DFT-r2SCAN predicts that RhSn₃ (space group Cmce) has a d_NN(Rh–Sn) of 2.75 Å.

r2SCAN shifted to the HSE06 gap + spin-orbit coupling predicts that K2PbZrTe4 (space group P2/m) has a refractive index n at 4° from [100] (λ = 589 nm) of 2.52, a refractive index n along [010] at λ = 589 nm of 3.14 and a n(589 nm) nearly ⊥ ab of 3.14.

r2SCAN+rVV10 gives TiSeS (space group P2/m) an EFG V_zz (Se) of -2.80 ×10²¹ V/m², a Se-site field-gradient asymmetry parameter of 0.87, an EFG V_zz (S) of -1.63 ×10²¹ V/m², a S-site field-gradient asymmetry parameter of 0.04, a S quadrupolar coupling constant C_Q (absolute value) of 2.74 MHz and a frequency of the uppermost S NQR line of 1.37 MHz.

DFT-r2SCAN predicts that Cs₂RbKV₂O₇ (space group C2/m) has a valence-band separation E_v1 − E_v2 of 0.00 eV.

r2SCAN+rVV10 predicts that C₉H₁₁AlO₂S (space group P1̄) has a C45 of 0.4 GPa, a C46 of -2.3 GPa and a C56 of -2.6 GPa.

DFT-r2SCAN gives Ca₄HfTa₃N₈ (space group R3̄m) (remark: metallic, and in good metals electrons carry most of the heat) a Pugh's ratio B/G of 1.33, a longitudinal acoustic velocity of 6.99 km s⁻¹, a S-wave velocity V_S of 4.28 km s⁻¹, an average sound velocity of 4.73 km s⁻¹, a θ_Debye of 611 K and a minimum phonon thermal conductivity of 1.6 W/(m K).

DFT-r2SCAN gives triclinic rubidium bichromate an effective mass of electrons of 38.00 mₑ.

DFT-r2SCAN predicts that Sc5Rh4Pd (space group P4/mmm) has a compression modulus of 144 GPa.

DFT-r2SCAN gives LiEu₂RuO₆ (space group P2₁/c) an effective mass of electrons of 20.00 mₑ.

r2SCAN + spin-orbit coupling predicts that NaMgCrF₆ (space group P3̄1c) has a magnetocrystalline anisotropy constant of 0.059 MJ/m³, a magnetic anisotropy energy (MAE) of 0.041 meV per magnetic atom and a total spin magnetisation (μ₀M_spin) of 0.31 T.

DFT-r2SCAN gives Sc2Mg5In (space group Amm2) an optical absorption per unit volume of a small spherical particle in water between 400 and 700 nm of 19 μm²/μm³ and an optical absorption per unit volume of a small spherical particle in water between 700 and 1350 nm of 4.8 μm²/μm³.

DFT-r2SCAN gives TiOs3Be8 (space group P3m1) an average Ti Bader charge of 1.42 e and an average Os Bader charge of -3.27 e.

DFT-r2SCAN gives Pd₅Au (space group C2/m) an Au atomic magnetic moment μ(Au) of 0.06 μ_B.

r2SCAN+U shifted to the HSE06 gap predicts that tetragonal sodium cobalt diphosphate has a direct absorption onset at α = 1 μm⁻¹ of 5.27 eV, a calculated absorption onset relative to the band gap of 0.13 eV, a direct absorption onset at α = 10 μm⁻¹ of 6.38 eV, an absorption coefficient at 589 nm from direct transitions of 0.00 per μm and a photovoltaic efficiency limit of a 0.5 μm film from direct optical transitions of 0.0 %.

DFT-r2SCAN predicts that Sr₂EuCu₂NbO₈ (space group I4/mcm) has an energy above the hull (EAH) of 0.0 meV atom⁻¹, a cohesive energy of 5.56 eV/atom and a theoretical density of 6.45 g/cm^3.

DFT-r2SCAN predicts that Y₃NbFe₈ (space group R3m) has a ⟨V_Bader⟩(Y) of 14.6 Å^3, a ⟨V_Bader⟩(Nb) of 18.0 Å^3 and a ⟨V_Bader⟩(Fe) of 16.1 Å^3.